DFT results

Within ωB97M-V//ωB97X-D3(BJ), gaseous SnF(OH) (name: fluoro(hydroxo)tin) (remark: not checked against measurements) is found to have a vertical ionization energy of 10.64 eV, an adiabatic ionization energy of 10.23 eV, a vertical electron affinity of 0.57 eV, an adiabatic electron affinity of 0.76 eV and an anion vertical detachment energy of 0.88 eV.